We ran HSE06 on Cd2Hg2SeTe3 (Pm) and found that its enthalpy of formation is -0.44 eV/atom. When InGa4PN3Sb (Cm) is calculated with PET-OMat-S (machine-learned potential), the enthalpy of formation is -0.12 eV/atom. When BaFeP (P4/nmm) is calculated with BEEF-vdW (remark: doubtful: it includes the strain energy of another functional's geometry), the enthalpy of formation is -0.70 eV/atom. When Co4PtNi (Pmm2) is calculated with MACE-MPA-0 (machine-learned potential), the enthalpy of formation is -0.02 eV/atom. We ran PET-OMAD-S (machine-learned potential) on NaLiMg4In2Se8 (Pm) and found that its enthalpy of formation is -0.98 eV/atom. We ran PBEsol on Cs3KTa3BiO12 (R-3m) and found that its enthalpy of formation is -2.20 eV/atom. When PdAg3 (Pmmn) is calculated with r2SCAN, the enthalpy of formation is -0.07 eV/atom. When SrPtPoO6 (P312) is calculated with PBEsol, the enthalpy of formation is -1.31 eV/atom.